Simulation summary

| Formula | Case | Method | Computed VBM–CBM gap [eV] |
|---|---|---|---|
| GeBiSbTe4 | ultrathin sheet, -1% in-plane uniaxial strain perpendicular to the shortest lattice vector | HSE06 | 0.57 |